DFT results

BiLiO3 (Pnna)
functional: HSE06 hybrid DFT
average volume per atom: 12 Å³ per atom

PaCsSb2 (P-3m1)
functional: r²SCAN+rVV10
average volume per atom: 40 Å³ per atom